First-principles data

## MnSbO₄ in P2/c
DFT (PBEsol) results
polycrystalline Poisson's ratio ν (Hill average): 0.353
isotropic aggregate VP: 6.420 km/s
transverse sound velocity vt of the polycrystalline aggregate: 3.059 km/s
ΘD (elastic): 463.1 K

## PbSnInFe₃ in Amm2
DFT (PBEsol) results
polycrystalline Poisson's ratio ν (Hill average): 0.261
isotropic aggregate VP: 4.286 km/s
transverse sound velocity vt of the polycrystalline aggregate: 2.436 km/s
ΘD (elastic): 308.8 K

## Sc₆Si₂C in Fm3̄m
DFT (PBEsol) results
polycrystalline Poisson's ratio ν (Hill average): 0.242
isotropic aggregate VP: 6.905 km/s
transverse sound velocity vt of the polycrystalline aggregate: 4.029 km/s
ΘD (elastic): 506.7 K

## Si₂GeO₆ in C2
DFT (PBEsol) results
remark: doubtful: two programs disagree under PBEsol
polycrystalline Poisson's ratio ν (Hill average): 0.143

## MnCs₂Br₆ in Fm3̄m
DFT (PBEsol) results
polycrystalline Poisson's ratio ν (Hill average): 0.264
isotropic aggregate VP: 2.087 km/s
transverse sound velocity vt of the polycrystalline aggregate: 1.181 km/s
ΘD (elastic): 122.6 K

## Rb2AcOsO6 in Fm-3m
DFT (PBEsol) results
polycrystalline Poisson's ratio ν (Hill average): 0.310
isotropic aggregate VP: 4.984 km/s
transverse sound velocity vt of the polycrystalline aggregate: 2.614 km/s
ΘD (elastic): 343.6 K

## ordered AgAl₀.₅Ga₀.₅S₂ in I4̄
r2SCAN meta-GGA results
remark: doubtful
polycrystalline Poisson's ratio ν (Hill average): 0.366
transverse sound velocity vt of the polycrystalline aggregate: 2.189 km/s
ΘD (elastic): 264.9 K

## AlSb in F-43m
DFT (PBEsol) results
polycrystalline Poisson's ratio ν (Hill average): 0.273
isotropic aggregate VP: 4.680 km/s
transverse sound velocity vt of the polycrystalline aggregate: 2.614 km/s
ΘD (elastic): 280.9 K
expt.: Poisson's ratio 0.33 (zincblende), longitudinal speed of sound 4.85 km/s (298 K), transverse speed of sound 2.84 km/s, Debye temperature 292 K (zincblende, 300 K)

## Al₁₂V in Im3̄
DFT (PBEsol) results
polycrystalline Poisson's ratio ν (Hill average): 0.321
isotropic aggregate VP: 6.830 km/s
transverse sound velocity vt of the polycrystalline aggregate: 3.505 km/s
ΘD (elastic): 460.6 K

## AlCu₄Zr in F4̄3m
DFT (PBEsol) results
polycrystalline Poisson's ratio ν (Hill average): 0.353

## ReMo₂TaSe₈ in Pmm2
rVV10 results
polycrystalline Poisson's ratio ν (Hill average): 0.249

## Co₅NiPt₄ in Cmmm
DFT (PBEsol) results
polycrystalline Poisson's ratio ν (Hill average): 0.289
isotropic aggregate VP: 5.220 km/s
transverse sound velocity vt of the polycrystalline aggregate: 2.845 km/s
ΘD (elastic): 407.5 K

## NiUSr₂O₆ in Fm3̄m
PET-OMat-S (machine-learned potential) results
polycrystalline Poisson's ratio ν (Hill average): 0.314
isotropic aggregate VP: 5.235 km/s
transverse sound velocity vt of the polycrystalline aggregate: 2.726 km/s
ΘD (elastic): 375.9 K

## cubic perovskite rubidium calcium hydride
HSEsol results
polycrystalline Poisson's ratio ν (Hill average): 0.189
isotropic aggregate VP: 4.782 km/s
transverse sound velocity vt of the polycrystalline aggregate: 2.962 km/s
ΘD (elastic): 371.3 K

## Ni₅Fe₃Ir₆ in Amm2
DFT (PBEsol) results
polycrystalline Poisson's ratio ν (Hill average): 0.274
isotropic aggregate VP: 5.375 km/s
transverse sound velocity vt of the polycrystalline aggregate: 2.998 km/s
ΘD (elastic): 431.3 K

## HfGeN₂O in Cc
DFT (PBEsol) results
remark: doubtful: two programs disagree under PBEsol
polycrystalline Poisson's ratio ν (Hill average): 0.333
isotropic aggregate VP: 4.622 km/s